With PBE, we obtain for NaLaTa₂O₆ in P4/mmm a mean density of states in a window of roughly ±0.2 eV centred on EF of 0.272 states/eV per atom.